amorphous ZrO2-La2O3-Al2O3 (30.3 mol% La2O3 and 7.6 mol% Al2O3, balance ZrO2) by r²SCAN with HSE06's shift (remark: a learned potential made the glass) -> calculated Tauc optical gap 5.31 eV, optical constant n at 633 nm 2.067
amorphous Ge48Te29Se23 by r²SCAN with HSE06's shift (remark: a learned potential made the glass; this method failed a lab check: Tauc gap, between like materials) -> calculated Tauc optical gap 0.589 eV